DFT results

WC predicts that the (110) face of AlRbO2 [I-42d, tetragonal] (11.9 Å film) has a theoretical minimum direct band gap of 3.090 eV. SOGGA predicts that the (100) face of tetragonal Heusler SnRh2Fe (8.2 Å film) has a magnetic moment of 0.97 μB/atom. HSE06 predicts that AuLaO3 [P21/m, monoclinic] has a minimum atomic pair distance r_min of 1.988 Å. MEAM (force field) predicts that Ni5Pt2 [I4/mmm, tetragonal] has a K0 of 207 GPa.